FeSi-type AlPt, (110) facet / DFT (r2SCAN) / workfunction 4.7 eV
orthorhombic CoGe2 (cobalt digermanide) (Cmce, No. 64), (111) facet, no spin / DFT (r2SCAN) / workfunction 4.6 eV
tetragonal AgPd9Ta2 (P4/mmm, No. 123), (113) facet / DFT (r2SCAN) / workfunction 4.9 eV
Hg8Cd7SbO16 (C2/m), (120) surface / DFT (r2SCAN) / workfunction 3.9 eV
Sc5S7 (C2/m), (31-1) surface / DFT (r2SCAN) / workfunction 3.6 eV
orthorhombic Pd5Sb3Tl (Cmcm, No. 63), (021) facet / DFT (r2SCAN) / workfunction 4.3 eV
tetragonal Bi2NiO6 (P42/mnm, No. 136), (100) facet / DFT (r2SCAN) / workfunction 6.8 eV
tetragonal ordered Hf0.5Zr2Ti0.5Si2 (P4/m, No. 83), (100) facet / DFT (r2SCAN) / workfunction 3.6 eV
CuAu6In2 (P42/mnm), (301) surface / DFT (r2SCAN) / workfunction 4.8 eV
hexagonal BLaPt4 (P6/mmm, No. 191), (10-11) facet / DFT (r2SCAN) / workfunction 4.2 eV
MoGe2 (Pnma), (001) surface / DFT (r2SCAN) / workfunction 4.7 eV
hexagonal B4BaRh6 (P6/mmm, No. 191), (30-31) facet / DFT (r2SCAN) / workfunction 3.9 eV